{"formula": "In₄SeS₃", "sg": "Cm", "xc": "rVV10", "remark": "doubtful: the gap is so narrow that the bands may be inverted", "hole mass (harmonic mean over directions) [m_e]": 0.103}
{"formula": "Hf₂SnS₆", "sg": "C2/m", "xc": "HSE06+D3(BJ)", "hole mass (harmonic mean over directions) [m_e]": 0.588, "shear modulus (Hill average) [GPa]": 28.55, "Young's modulus (Hill average) [GPa]": 70.45, "Poisson's ratio (Hill average)": 0.234}
{"formula": "In₇As₂P₅", "sg": "R3m", "xc": "r2SCAN+D3(BJ)-ATM", "hole mass (harmonic mean over directions) [m_e]": 0.147}
{"formula": "SrAsH", "sg": "R3m", "xc": "PBEsol+D3", "hole mass (harmonic mean over directions) [m_e]": 0.219, "shear modulus (Hill average) [GPa]": 24.24, "Young's modulus (Hill average) [GPa]": 60.58, "elastic constant C11 [GPa]": 73.47, "elastic constant C12 [GPa]": 25.25}
{"formula": "La₂SnSe₄", "sg": "C2/m", "xc": "r2SCAN+D3(BJ)-ATM", "hole mass (harmonic mean over directions) [m_e]": 0.825}
{"formula": "Ba₄MgCdBi₄", "sg": "Cm", "xc": "DFT (r2SCAN)", "hole mass (harmonic mean over directions) [m_e]": 0.211, "highest zone-centre vibration of the computed cell [cm⁻¹]": 212.7, "energy of mixing from Ba2MgBi2 and Ba2CdBi2 in the Cmc21 structure [meV/atom]": 0.113}
{"formula": "Ac2NTeI", "sg": "C2/m", "xc": "DFT (r2SCAN)", "hole mass (harmonic mean over directions) [m_e]": 0.913, "highest zone-centre vibration of the computed cell [cm⁻¹]": 447.6}
{"formula": "Y₃Lu₃WO₁₂", "sg": "R3", "xc": "DFT (PBEsol)", "remark": "doubtful", "hole mass (harmonic mean over directions) [m_e]": 2.154}
{"formula": "Cs2MgPbSe4", "sg": "I-42m", "xc": "MS-B86bl", "hole mass (harmonic mean over directions) [m_e]": 0.858}
{"formula": "BeZn₄Se₃Te₂", "sg": "Imm2", "xc": "DFT (r2SCAN)", "hole mass (harmonic mean over directions) [m_e]": 0.306}
{"formula": "MgHg₃S₄", "sg": "P4̄3m", "xc": "rSCAN", "hole mass (harmonic mean over directions) [m_e]": 0.266}
{"formula": "Li₂SiN₂", "sg": "I4/mmm", "xc": "DFT (r2SCAN)", "hole mass (harmonic mean over directions) [m_e]": 1.312}
{"formula": "Zn4Pb2Se4TeS", "sg": "Cm", "xc": "DFT (PBEsol)", "hole mass (harmonic mean over directions) [m_e]": 0.589, "shear modulus (Hill average) [GPa]": 10.29, "Young's modulus (Hill average) [GPa]": 27.51, "Poisson's ratio (Hill average)": 0.336, "longitudinal speed of sound in a polycrystal [km/s]": 2.656}
{"formula": "Zn₃CdO₂Se₂", "sg": "C2", "xc": "r2SCAN+D3(BJ)-ATM", "hole mass (harmonic mean over directions) [m_e]": 1.901}
{"formula": "SnTi₂S₆", "sg": "C2/m", "xc": "HLE17", "remark": "doubtful", "hole mass (harmonic mean over directions) [m_e]": 0.660}
{"formula": "RbLiH2I4", "sg": "I222", "xc": "DFT-LDA", "hole mass (harmonic mean over directions) [m_e]": 0.612}
{"formula": "CdHg3ZnS5", "sg": "R3m", "xc": "DFT (r2SCAN)", "hole mass (harmonic mean over directions) [m_e]": 0.155}
{"formula": "Mg₂Hg₅S₇", "sg": "R3m", "xc": "r2SCAN+rVV10+SOC", "hole mass (harmonic mean over directions) [m_e]": 0.314}
{"formula": "PbZn₃Se₂Te₂", "sg": "Cm", "xc": "DFT (PBEsol)", "remark": "doubtful", "hole mass (harmonic mean over directions) [m_e]": 0.431}
{"formula": "MgScAlHfN₄", "sg": "P2/m", "xc": "DFT (r2SCAN)", "hole mass (harmonic mean over directions) [m_e]": 0.616, "highest zone-centre vibration of the computed cell [cm⁻¹]": 686.3, "energy of mixing from MgSc2HfN4 and MgAl2HfN4 in the P2/m structure [meV/atom]": 68.29}
{"formula": "Al₂Si₂O₇", "sg": "C2/m", "xc": "TASK", "remark": "doubtful", "hole mass (harmonic mean over directions) [m_e]": 2.056}
{"formula": "ZrSn₂S₅Se", "sg": "P3m1", "xc": "mTASK", "hole mass (harmonic mean over directions) [m_e]": 0.385}
{"formula": "NbCoPb", "sg": "F4̄3m", "xc": "rSCAN", "hole mass (harmonic mean over directions) [m_e]": 1.264}
{"formula": "BaTiWO₆", "sg": "P312", "xc": "DFT (r2SCAN)", "hole mass (harmonic mean over directions) [m_e]": 1.097}
{"formula": "KGeAs", "sg": "P3m1", "xc": "PBEsol+D3", "remark": "doubtful: the gap is so narrow that the bands may be inverted", "hole mass (harmonic mean over directions) [m_e]": 0.241}
{"formula": "La₃Au₃BiSbPH₃", "sg": "R3", "xc": "HSEsol", "hole mass (harmonic mean over directions) [m_e]": 0.181, "shear modulus (Hill average) [GPa]": 45.66, "Young's modulus (Hill average) [GPa]": 115.7, "elastic constant C11 [GPa]": 167.3, "elastic constant C12 [GPa]": 61.26, "elastic constant C13 [GPa]": 49.43}
{"formula": "NaSr₂AcSe₄", "sg": "P2/m", "xc": "MS-B86bl", "hole mass (harmonic mean over directions) [m_e]": 0.771}
{"formula": "Zn4AsPN6", "sg": "Cm", "xc": "r2SCAN+D4", "hole mass (harmonic mean over directions) [m_e]": 0.865, "highest zone-centre vibration of the computed cell [cm⁻¹]": 960.5, "energy of mixing from Zn2PN3 and Zn2AsN3 in the Cmc21 structure [meV/atom]": 3.867}
{"formula": "CsNaLiTaS₄", "sg": "I4̄", "xc": "DFT (r2SCAN)", "remark": "doubtful", "hole mass (harmonic mean over directions) [m_e]": 1.593}
{"formula": "InGa3P2Sb2", "sg": "C2", "xc": "r2SCAN+SOC", "hole mass (harmonic mean over directions) [m_e]": 0.119}
{"formula": "Mg₂Zn₄S₅Te", "sg": "P3", "xc": "SOGGA", "hole mass (harmonic mean over directions) [m_e]": 0.426}
{"formula": "Pb2ZrHfO6", "sg": "R3m", "xc": "DFT (r2SCAN)", "hole mass (harmonic mean over directions) [m_e]": 0.900}